FeRh$_6$Pt [No. 123], Au on the Fe site, 1 in 4 / BLYP / DOS within ~0.4 eV of E$_F$: 1.344 states/eV per atom / degree of spin polarisation around E$_F$: 2.95 % / total magnetic moment per cell: 3.008 μB / largest on-site spin moment: 2.758 μB
Nb$_4$CoP [No. 124], B on the P site, 1 in 4 / r2SCAN / DOS within ~0.4 eV of E$_F$: 0.824 states/eV per atom
Cd4Hg3S6Se [P1], Te substituting for S (site 6 of 6), 1 in 12 / LDA (remark: doubtful: it includes the strain energy of another functional's geometry) / substitution energy: 0.61 eV
SnGeSi$_2$O$_8$ [No. 1] / MACE-MPA-0+D3(BJ) (machine-learned potential) / incompressibility: 15 GPa
Nb$_2$Te [No. 129], S on the Te site, 1 in 8 / rVV10 / substitution energy: -1.40 eV
Ba$_2$Ti$_5$O$_9$ [No. 123], La on the Ba site, 1 in 4 / MS0 / DOS within ~0.4 eV of E$_F$: 0.291 states/eV per atom
HfCoIn5 [P4/mmm], Al substituting for In (12-fold site), 1 in 20 / LDA / DOS within ~0.4 eV of E$_F$: 0.495 states/eV per atom
Ba$_2$ZrPdO$_6$ [No. 225], neutral vacancy on the Zr sublattice, 40-atom cell / r2SCAN / total magnetic moment per cell: 4 μB / largest on-site spin moment: 0.438 μB